## Zn5B12N2 [R-3m]
r2SCAN results
calculated band-gap energy: 0.0 eV

## As4P7 [C2/c]
HSE06 results
calculated band-gap energy: 1.4 eV

## Li2AgGaSiS5 [P2_1]
HSE06 results
calculated band-gap energy: 3.6 eV

## PdHf8Ti15O48 [Cm]
G0W0 with spin-orbit coupling results
calculated band-gap energy: 3.5 eV

## Zr7Te12 [P3m1]
r2SCAN results
calculated band-gap energy: 0.0 eV

## CaCo3O6 [Cmcm]
r2SCAN results
calculated band-gap energy: 0.0 eV

## RbSm2CuS4 [Cmcm]
DD-r2SCANH results
remark: 4f levels left out
calculated band-gap energy: 2.1 eV

## CaMgBe4N4 [P-3m1]
r2SCAN results
calculated band-gap energy: 2.2 eV

## BeSiN2 [Pmc2_1]
r2SCAN results
calculated band-gap energy: 4.9 eV

## Ag2Hg2SiSe3S2 [C2]
evGW0 results
calculated band-gap energy: 1.3 eV

## SmMnSb2 [P4/nmm]
r2SCAN results
remark: 4f levels left out
calculated band-gap energy: 0.0 eV

## SbP8 [P-1]
r2SCAN+rVV10 results
calculated band-gap energy: 0.4 eV

## CaN4 [Cmmm]
r2SCAN results
calculated band-gap energy: 0.0 eV

## Cu2PtSiSe4 [I-42m]
HSE06 results
calculated band-gap energy: 0.0 eV

## Cu2CdGeO4 [P2/c]
HSE06 results
calculated band-gap energy: 1.6 eV

## I-Cu2MoS4 [I-42m]
HSE06 results
calculated band-gap energy: 1.9 eV

## CsInSe2 [C2/c]
r2SCAN+rVV10 results
calculated band-gap energy: 2.5 eV
observed: CsInSe2 (phase not stated): band gap = 2.81 eV

## La4N2S3 [Pnnm]
DD-r2SCANH with spin-orbit coupling results
calculated band-gap energy: 2.3 eV

## Ba2Pb2As2O [R-3m]
vdW-DF3-opt2 results
calculated band-gap energy: 0.6 eV

## Al8OsW11O48 [P2]
HSE06 results
calculated band-gap energy: 2.5 eV

## LiLaCdTeO6 [Pc]
HSEsol results
calculated band-gap energy: 4.5 eV

## La3BiS3 [P2_13]
G0W0 with spin-orbit coupling results
calculated band-gap energy: 1.4 eV

## KLa3Hf4Sb2Te2O24 [P-3]
HSE06 results
calculated band-gap energy: 5.0 eV

## Al2SnTe [I-42d]
G0W0 with spin-orbit coupling results
calculated band-gap energy: 1.7 eV